Simulation summary

crystal  symmetry  functional  remark  E_form [eV/atom]
MoZr2Se3Te3  Cm  LDA  not the ground state; doubtful: it includes the strain energy of another functional's geometry  -0.76
monoclinic MgBi2F8  C2/m  PBEsol  -  -2.72